Simulation summary

Crystal  System  Method  Remark  Result
(111)-oriented polar orthorhombic Hf0.5Zr0.5O2 (space group Pca2_1) between short-circuited (0001)-oriented ruthenium electrodes  6 cation planes thick, ordered alloy, hcp Ru strained to fit the film, abrupt single-domain model, polarization counted from cubic fluorite, with Al in place of all the outermost cations and 1/2 O removed for each outermost cation at its top interface, polarized toward the top interface  PBEsol on r2SCAN+rVV10 geometries  not checked against measurements  top-interface n-type SBH change from its stoichiometric value -0.18 eV
gaseous SiFCl3  name: trichlorofluorosilane  PBE0-D3(BJ)//ωB97X-D3(BJ)  not checked against measurements  anion VDE 2.88 eV